Computed values

amorphous HfO2 bearing 6.7 OH groups per square nanometer, surface Hf atom (bonded to 6 O, and to C of the adsorbate; 3.2 Å below the adsorbate-free surface's top heavy atom) beside intact adsorbed 1,3-dimethylimidazol-2-ylidene, coverage 0.84 per nm²
functional: PBEsol ΔSCF on r2SCAN+rVV10 geometries
remark: its lab check passed, but had no case like this; one small patch, and a learned potential made the glass; its calibration, in a metal, may not carry over; less sure for a transition metal in a compound
core-level Hf 4f7/2 binding energy (from the vacuum level of the adsorbate-free surface, calibrated to one measured line): 20.30 eV